Simulation summary

Q: What does LAK give for CdZr2N (No. 166)?
A: The near-Fermi-level density of states (DOS, window half-width ≈ 0.2 eV) is 0.411 states/eV per atom and the mean Fermi velocity ⟨vF⟩ is 4.654 10⁵ m/s.

Q: What does DFT (PBEsol) give for In2GaN3 (No. 164) (P = 20 GPa) (remark: without LO-TO splitting)?
A: The highest phonon wavenumber at q = 0 (without LO–TO splitting) is 636 cm-1.

Task: estimate the DFT-LDA result for InAsO4 (No. 88) (lattice parameters set to BiAsO4 values).
Answer: calculated direct band gap 0.169 eV

Q: What does optB88-vdW give for CsKYInCl6 (No. 146)?
A: The formation energy per atom is -2.21 eV atom⁻¹.

Q: What does DFT (PBEsol) give for La6As2SbBi3 (No. 12) (P = 3 GPa) (remark: without LO-TO splitting)?
A: The highest phonon wavenumber at q = 0 (without LO–TO splitting) is 159 cm-1.

Task: estimate the HSE06 hybrid DFT result for ZrPtSn (No. 189).
Answer: V/N 19.7 A^3/atom

Task: estimate the r2SCAN meta-GGA result for Ga2TaNbO8 (Cmmm).
Answer: V/N 10.9 A^3/atom

Task: estimate the HSE06 hybrid DFT result for TaRuGe (No. 187).
Answer: calculated energy gap 0.00 eV

Task: estimate the HSE06 hybrid DFT result for WMoRhCu (No. 47) (lattice parameters set to WMoRhPt values).
Answer: near-Fermi-level density of states (DOS, window half-width ≈ 0.2 eV) 0.775 states/eV per atom and mean Fermi velocity ⟨vF⟩ 4.407 10⁵ m/s

Task: estimate the AM05 result for BaSr (Pm-3m).
Answer: near-Fermi-level density of states (DOS, window half-width ≈ 0.2 eV) 1.414 states/eV per atom and mean Fermi velocity ⟨vF⟩ 2.611 10⁵ m/s

Q: What does DFT (PBEsol) give for BaZnO2 (No. 152) (uniaxial strain ε = -1% along [1-100])?
A: The calculated energy gap is 2.42 eV.

Q: What does DFT (PBEsol) give for PbTe (No. 194) (+2.4% equibiaxial strain in (11-20))?
A: The strain energy Es is 7.997 meV atom⁻¹ and the avg. in-plane stress (+ = tension) is 1.594 GPa.

Q: What does MS2 give for Na2BaS2 (No. 164) (remark: doubtful: it includes the strain energy of another functional's geometry)?
A: The formation energy per atom is -1.63 eV atom⁻¹.

Q: What does LAK give for Tl2HfBr2I4 (C2/m) (remark: doubtful: it includes the strain energy of another functional's geometry)?
A: The formation energy per atom is -1.30 eV atom⁻¹.

Task: estimate the DFT (PBEsol) result for Ir2Au5 (No. 12).
Answer: formation energy per atom 0.32 eV atom⁻¹

Q: What does PET-MAD-S 1.6 (machine-learned potential) give for NaPbSeI (No. 160)?
A: The C44 is 16.61 GPa, the polycrystalline Poisson's ratio ν (Hill average) is 0.269, the polycrystalline P-wave velocity is 2.801 km/s, the transverse elastic wave velocity in the polycrystal is 1.576 km/s and the Debye temperature from elastic constants is 164.7 K.

Q: What does MACE-MPA-0 (machine-learned potential) give for PbCO2Cl (No. 12) (+2% biaxial (010) strain at constant perpendicular cell length)?
A: The strain energy Es is 1.584 meV atom⁻¹ and the avg. in-plane stress (+ = tension) is 0.629 GPa.

Q: What does r2SCAN meta-GGA give for PdAuIn2 (No. 225)?
A: The formation energy per atom is -0.32 eV atom⁻¹.

Task: estimate the r2SCAN meta-GGA result for Ga2SeI4 (No. 139).
Answer: calculated energy gap 1.18 eV

Task: estimate the AM05 result for Ba2SrAs2 (No. 164).
Answer: calculated energy gap 0.75 eV

Task: estimate the DFT (PBEsol) result for Ba2GaO3Cl (No. 129).
Answer: me* 0.36 m0

Q: What does MACE-MPA-0 (machine-learned potential) give for TaPt6Sn (No. 123)?
A: The C44 is 49.71 GPa, the polycrystalline Poisson's ratio ν (Hill average) is 0.376, the polycrystalline P-wave velocity is 3.937 km/s, the transverse elastic wave velocity in the polycrystal is 1.757 km/s and the Debye temperature from elastic constants is 232.5 K.

Task: estimate the r2SCAN meta-GGA result for Hf2MnRh (No. 123) (+1.6% strain along [110], no Poisson relaxation).
Answer: near-Fermi-level density of states (DOS, window half-width ≈ 0.2 eV) 0.270 states/eV per atom, strain energy Es 3.699 meV atom⁻¹ and tension-positive uniaxial stress 4.528 GPa

Task: estimate the HSE06 hybrid DFT result for Ir5RhCo4 (No. 38) (remark: doubtful: the cell isn't fully relaxed).
Answer: formation energy per atom -0.05 eV atom⁻¹